{"compound": "Ir2RhAg", "space_group": "Pmm2", "method": "LDA", "N(E) within ~0.2 eV of EF [states/eV per atom]": 1.063, "avg. Fermi velocity vF [10⁵ m/s]": 3.419}